Calculated properties

r²SCAN gives elemental ruthenium [P63/mmc] (shear plane (0001), shear direction [2-1-10], remaining stresses zero) (remark: this method missed its lab check; in r2SCAN an instability sets in before the peak) an ideal shear strength (ISS) taken as the first peak in true stress of 19.7 GPa and a τ_ideal/G of 0.099.